Calculated properties

DFT-r2SCAN run on Al2 C1 N2 Si1 (Cmc21, No. 36) finished: theoretical density = 3.24 g/cm3, energy above the convex hull of competing phases = 82 meV per atom, E_coh = 5.95 eV per atom
r²SCAN+rVV10 run on Cs1 F5 Tl4 (C2/m, No. 12) finished: theoretical density = 7.85 g/cm3, energy above the convex hull of competing phases = 28 meV per atom, E_coh = 3.51 eV per atom
DFT-r2SCAN run on In1 Pb1 Rh2 (Fm-3m, No. 225) finished: theoretical density = 12.43 g/cm3, energy above the convex hull of competing phases = 152 meV per atom, E_coh = 4.20 eV per atom, total DOS at the Fermi energy = 0.60 per eV per atom
DFT-r2SCAN run on AgRuF7 (C2/m) finished: theoretical density = 3.55 g/cm3, energy above the convex hull of competing phases = 30 meV per atom, E_coh = 3.43 eV per atom
DFT-r2SCAN run on Ca1 Cu1 F7 Na2 (Imma, No. 74) finished: theoretical density = 3.22 g/cm3, energy above the convex hull of competing phases = 40 meV per atom, E_coh = 4.15 eV per atom
LAK run on silicon-I finished: theoretical density = 2.28 g/cm3, energy above the convex hull of competing phases = 0 meV per atom; vs measured: density = 2.33 g/cm³ (cubic, 298 K)
r²SCAN+D4 run on 1T-RhTe2 (P-3m1) finished: theoretical density = 8.24 g/cm3, energy above the convex hull of competing phases = 39 meV per atom, total DOS at the Fermi energy = 0.53 per eV per atom; vs measured: density = 8.26 g/cm³ (X-ray density)
DFT-r2SCAN run on HfOs2 (Fd-3m) finished: theoretical density = 18.69 g/cm3, energy above the convex hull of competing phases = 161 meV per atom, E_coh = 7.89 eV per atom, total DOS at the Fermi energy = 0.94 per eV per atom